Calculated properties

When a C-on-O substitution (C_O) in alpha-alumina in R-3c (1E20 defects/cm3 of charge +4, C shifted off its lattice site (interstitial-like, adjacent vacancy), no phonon scattering by carriers, direction-averaged) is calculated with r²SCAN + T-matrix and Boltzmann transport (remark: this method missed its lab check on dopants that give free carriers; the defect's scattering is probably a little low), the κ_lat(200 K) is 40.7 W m-1 K-1, the κ_lat(400 K) is 19.6 W m-1 K-1 and the κ_lat(600 K) is 13.9 W m-1 K-1.
We ran RPBE + a wind-force scattering model on the migration of a lattice Al atom into a neighboring V_Al site in Au-Al compound AuAl in P2_1/m (Al(2e, NN Au at 2.59 Å) → equivalent site, 2.94 Å hop, fractional displacement (-0.11, -0.5, 0.36), cell angle β = 92°) (remark: the same calculation in r2SCAN missed its lab check) and found that its electromigration wind-force coefficient K, Z*_wind × ρ, with j parallel to the jump vector (negative = force in the direction of electron flow) is -66 μΩ·cm.
When the Zr–H complex (Zr_Si–H_i) in quartz (silica) in P3_221 (charge 0, spin 1/2, about C1 symmetry, nucleus: O with 2 Si at 1.61 to 1.62 Å, 3.36 Å from the atom with the most spin) is calculated with DFT-HSE06 (remark: this charge is never the stable one), the isotropic ¹⁷O hyperfine constant A_iso is -16.2 MHz, the anisotropic part b of the ¹⁷O hyperfine interaction (A∥ = a_iso + 2b) is -1.29 MHz, the e²qQ/h for ¹⁷O is -5.40 MHz, the η is 0.26, the Voronoi spin population of the atom is 0.034 electrons and the site-projected net spin of s character (PAW sphere) is 0.002 electrons.
When the Cl interstitial (Cl_i) in ceria (CeO2) (μi = μi(pure element) for every species) is calculated with DFT-HSE06 (remark: a lower state may be missing; an unsure finite-size correction; not checked against measurements), the defect formation energy ΔHD,q (q = +5, EF = EV) is -1.27 eV.
When the gas-phase dissociative ionization e⁻ + ZrHCl2 → ZrHCl⁺ + Cl + 2 e⁻ is calculated with CCSD(T)//ωB97X-D3(BJ) (remark: not checked against measurements), the 0 K thermochemical limit for the reaction is 12.41 eV.
When an La_Hf + V_O complex at the (010)-plane 180° domain wall in Pca2₁ orthorhombic HfO2 (Pbca-type DW (tetragonal-mode reversal, no polar-layer shift), charge state +1, complex at (0, 0, 0) and (-0.25, -0.25, -0.25) of the nonpolar parent, 3-coordinate O site, 53 Å² of DW per complex, DW migration with O crossing the cation plane) is calculated with PBEsol on r²SCAN+rVV10 geometries (remark: not checked against measurements), the domain-wall propagation barrier in the absence of the defect, at equal wall area is 0.806 eV.
When the gas-phase ion-pair formation e⁻ + Rh(C5Me5)(cod) → Rh(C5Me5)⁻ + cod⁺ + e⁻ (cod: 1,5-cyclooctadiene) is calculated with PBE0-D3(BJ)//ωB97X-D3(BJ) (remark: not checked against measurements; the double hybrid and the other functionals disagree), the 0 K thermochemical limit for the reaction is 11.57 eV.
We ran DFT-r2SCAN on aluminum-doped ZrO2 in the polar Pca2_1 phase, Al on 6.25% of cation sites with compensating V_O on 1.56% of O sites (zero stress, single Zr30Al2O63 SQS, single domain, axis 1 ∥ long axis, axis 3 ∥ P (fluorite reference)) (remark: not checked against measurements) and found that its 31 component of the piezoelectric strain tensor d is -2.4 pm/V, its 32 component of the piezoelectric strain tensor d is -4.1 pm/V, its 15 component of the piezoelectric strain tensor d is -3.1 pm/V and its 24 component of the piezoelectric strain tensor d is 15.8 pm/V.
When a vacuum-separated Hf0.5Zr0.5O2 (-111) slab containing 5 cation layers and constructed from the monoclinic structure (space group P21/c) (Hf/Zr alternating plane by plane, after adsorption of 3 H2O per side per 44 Å² cell) is calculated with r²SCAN+rVV10 (remark: not checked against measurements), the diagonal component of the surface stress tensor along the 6.73 Å cell edge (tension positive) is 1.11 N/m, the surface stress ⊥ 6.73 Å cell edge (+ tensile, − compressive) is 1.13 N/m and the shear surface stress along the 6.73 Å cell edge (absolute value) is 0.00 N/m.
When N on O's site in amorphous In-Ga-Zn oxide (In:Ga:Zn = 2:1:3) (at an O site originally bonded to Zn at 1.89 Å, In at 2.05 Å, In at 2.12 Å) is calculated with DFT-r2SCAN (remark: a learned potential made the glass; not checked against measurements, and a related check on crystals missed; a single hole may be bound too weakly; one site in one model), the defect correlation energy U_eff is 0.68 eV.
We ran r²SCAN+rVV10 on polar orthorhombic (Pca21) ZrO2 with Si on 6.25% of the cation sites ((111) film, -2% biaxial strain, one Zr30Si2O64 SQS, lowest-barrier unconstrained switching path found, 32 f.u.) (remark: the polar phase is strongly distorted) and found that its volume per cation site (TS) is 32.96 Å3 and its computed band gap (at the transition state) is 4.21 eV.
When an O atom (bonded to 2 In and 2 Ga; 3.73 Å from the defect) at an O vacancy (charge 0; the missing O was bonded to 4 In; nearest metals In at 1.9 Å, In at 2.1 Å, In at 2.2 Å, Ga at 3.3 Å and In at 3.6 Å) in amorphous In-Ga oxide (In:Ga = 1:2) is calculated with HSE06 on r²SCAN geometries (remark: such values missed their lab check; a learned potential made the glass), the C_Q(¹⁷O) is 3.28 MHz.
When the gas-phase ion-pair formation e⁻ + YCl2I → YClI⁺ + Cl⁻ + e⁻ is calculated with r²SCAN-D4//ωB97X-D3(BJ) (remark: not checked against measurements), the 0 K thermochemical limit for the reaction is 8.23 eV.
We ran ωB97M-V/SMD//B3LYP-D4 on aqueous-phase oxidation of SiH3-H at the Si-H bond by the HO2⁻ anion (reactants plus 3 explicit H2O, etchant conc. 1 M, multistep oxidative route) (remark: this method missed its lab check) and found that its free energy of the pre-reaction complex with respect to the isolated reactants at 25 °C is 14.4 kJ/mol, its activation free energy from the separated reactants to the first transition state (Si–O bond formation) at 25 °C is 33.1 kJ/mol, its Gibbs free energy of the intermediate (adduct) relative to the separated reactants at 25 °C is 19.8 kJ/mol, its Gibbs free energy of TS2 (H–O formation, Si–H and O–O cleavage, H transfer) relative to the separated reactants at 25 °C is 82.4 kJ/mol and its relative Gibbs energy of the post-reaction complex (25 °C, separated reactants as zero) is -420.0 kJ/mol.
When the coincidence interface of Si-terminated CoSi2(111) with N-terminated WC-type TaN(0001) (matched at 7:12 surface cells, rotated by 10.9°, TaN strained by -2.2% and -2.2%) is calculated with DFT-r2SCAN (remark: an idealized interface; a lower structure may exist; the clean interface may be only metastable), the closest approach of Co and N atoms across the interface is 2.03 Å, the closest approach of Co and Ta atoms across the interface is 3.08 Å, the closest approach of Si and N atoms across the interface is 1.70 Å and the closest approach of Si and Ta atoms across the interface is 2.53 Å.
When an O vacancy in amorphous In-Ga-Zn oxide (In:Ga:Zn = 4:1:1) (174-atom sample no. 4) is calculated with HISS + transition-state theory with r²SCAN prefactors (remark: a learned potential made the glass; not checked against measurements; the highest saddle's energy is only estimated; corrected for the glass's own relaxation), the activation energy of diffusion for the defect in the +2 charge state, 100–400 °C is 1.94 eV and the log10 of the diffusion prefactor in cm²/s (charge +2, 100 to 400 °C) is -0.3.